Hf$_4$MgS$_5$ (P6$_3$/mmc) by DFT (r2SCAN) -> density 8.72 g/cm3, ΔE vs. competing phases 62 meV atom⁻¹, cohesive energy per atom 5.82 eV/atom, electronic DOS g(E$_F$) 0.05 per eV per atom
BaK$_2$S$_2$ (P$\bar{3}$m1) by DFT (r2SCAN) -> density 2.83 g/cm3, ΔE vs. competing phases 48 meV atom⁻¹, cohesive energy per atom 3.61 eV/atom
Te4O11F2 (C2/c) by DFT (r2SCAN) -> density 6.28 g/cm3, ΔE vs. competing phases 53 meV atom⁻¹, cohesive energy per atom 3.53 eV/atom
ferric oxide (Fe$_2$O$_3$) (P$\bar{1}$) by r²SCAN+U -> density 4.85 g/cm3; vs lab value: Fe2O3 (hematite, R-3c): density = 5200 kg/m³ (293 K)
V$_2$CrO$_6$ (Pc) by DFT (r2SCAN) -> density 4.67 g/cm3, ΔE vs. competing phases 23 meV atom⁻¹, cohesive energy per atom 5.84 eV/atom
Be$_6$Ni$_{16}$Ta$_7$ (Fm$\bar{3}$m) by DFT (r2SCAN) -> density 11.20 g/cm3, ΔE vs. competing phases 46 meV atom⁻¹, cohesive energy per atom 5.61 eV/atom, electronic DOS g(E$_F$) 0.73 per eV per atom
RuTi$_3$ (Fm$\bar{3}$m) by DFT-PBEsol -> density 6.75 g/cm3, electronic DOS g(E$_F$) 1.38 per eV per atom
NbOsK$_2$O$_6$ (Fm$\bar{3}$m) by DFT (r2SCAN) -> density 6.20 g/cm3, ΔE vs. competing phases -2 meV atom⁻¹, cohesive energy per atom 5.46 eV/atom
B<sub>2</sub>MnMo (Pmc2<sub>1</sub>) by DFT (r2SCAN) -> density 7.49 g/cm3, cohesive energy per atom 5.79 eV/atom, electronic DOS g(E$_F$) 0.27 per eV per atom
CuCaSb (P6$_3$/mmc) by DFT (r2SCAN) -> density 5.34 g/cm3, ΔE vs. competing phases -59 meV atom⁻¹, cohesive energy per atom 3.63 eV/atom, electronic DOS g(E$_F$) 0.02 per eV per atom
AgK$_5$As$_2$ (P6$_3$/mmc) by r²SCAN+rVV10 -> density 2.77 g/cm3, ΔE vs. competing phases 7 meV atom⁻¹, cohesive energy per atom 2.21 eV/atom
GePH6Cl (R3m) by r²SCAN+D4 -> density 1.65 g/cm3, ΔE vs. competing phases 71 meV atom⁻¹
TaPtB (Cmcm) by DFT-PBE -> density 16.74 g/cm3, cohesive energy per atom 7.38 eV/atom, electronic DOS g(E$_F$) 0.32 per eV per atom
Al$_2$ZrSc (P4/mmm) by DFT (r2SCAN) -> density 4.11 g/cm3, cohesive energy per atom 4.68 eV/atom, electronic DOS g(E$_F$) 0.71 per eV per atom
Li3Bi2O2F5 (Cmc21) by DFT (r2SCAN) -> density 6.25 g/cm3, ΔE vs. competing phases 29 meV atom⁻¹, cohesive energy per atom 4.14 eV/atom
RbCuSc2Se4 (Cmcm) by r²SCAN+rVV10 -> density 4.92 g/cm3, ΔE vs. competing phases 28 meV atom⁻¹, cohesive energy per atom 4.60 eV/atom
CuNa$_2$As (Cmcm) by DFT-PBE -> density 3.58 g/cm3, ΔE vs. competing phases -32 meV atom⁻¹, cohesive energy per atom 2.54 eV/atom
RbInSn2Te6 (P-31m) by r²SCAN+rVV10 -> density 5.01 g/cm3, ΔE vs. competing phases 96 meV atom⁻¹, cohesive energy per atom 2.92 eV/atom
CoCuF$_6$ (P$\bar{1}$) by r²SCAN+U -> density 4.27 g/cm3
LaTl (Cmcm), no spin by DFT (r2SCAN) -> density 8.56 g/cm3, cohesive energy per atom 3.54 eV/atom, electronic DOS g(E$_F$) 1.022 per eV per atom
CrAs$_3$O$_6$ (Ima2) by r²SCAN+U -> density 4.39 g/cm3, ΔE vs. competing phases 58 meV atom⁻¹
HgSeS$_2$ (C2/c) by DFT (r2SCAN) -> density 5.56 g/cm3, ΔE vs. competing phases 94 meV atom⁻¹, cohesive energy per atom 2.26 eV/atom
osmium diselenide (OsSe$_2$) (Pa$\bar{3}$) by DFT (r2SCAN) -> density 10.84 g/cm3, ΔE vs. competing phases -108 meV atom⁻¹, cohesive energy per atom 4.66 eV/atom; vs lab value: cohesive energy = 4.42 eV per atom (heats of formation)
Ni$_5$Ca (P6/mmm) by DFT (r2SCAN) -> density 6.90 g/cm3, ΔE vs. competing phases 1 meV atom⁻¹, cohesive energy per atom 4.30 eV/atom, electronic DOS g(E$_F$) 0.87 per eV per atom; vs lab value: density = 6.61 g/cm³ (CaCu5 type, calculated from lattice parameters)
SnCd$_2$Se$_4$ (I$\bar{4}$) by r²SCAN+rVV10 -> density 5.55 g/cm3, ΔE vs. competing phases 13 meV atom⁻¹, cohesive energy per atom 3.01 eV/atom
YNi2In (Fm-3m) by DFT (r2SCAN) -> density 7.92 g/cm3, ΔE vs. competing phases 107 meV atom⁻¹, cohesive energy per atom 4.31 eV/atom, electronic DOS g(E$_F$) 0.62 per eV per atom
pyrite-type magnesium ditelluride (Pa$\bar{3}$) by DFT (r2SCAN) -> density 5.22 g/cm3, ΔE vs. competing phases -6 meV atom⁻¹, cohesive energy per atom 2.80 eV/atom
Cs2PbO3 (Cmcm) by r²SCAN+rVV10 -> density 6.53 g/cm3, ΔE vs. competing phases -70 meV atom⁻¹, cohesive energy per atom 3.63 eV/atom
VRbP$_2$S$_7$ (C2) by DFT (r2SCAN) -> density 2.56 g/cm3, ΔE vs. competing phases -31 meV atom⁻¹, cohesive energy per atom 3.76 eV/atom
potassium aurate (KAuO$_2$) (Pmmm) by DFT (r2SCAN) -> density 7.01 g/cm3, ΔE vs. competing phases -115 meV atom⁻¹, cohesive energy per atom 3.37 eV/atom; vs lab value: density = 7.06 g/cm³ (X-ray powder diffraction)
LiMo2S4F (P3m1) by r²SCAN+rVV10 -> density 4.46 g/cm3, ΔE vs. competing phases 43 meV atom⁻¹, cohesive energy per atom 4.85 eV/atom
BiRhO3 (Pnma) by r²SCAN+rVV10 -> density 9.92 g/cm3, ΔE vs. competing phases 25 meV atom⁻¹, cohesive energy per atom 4.52 eV/atom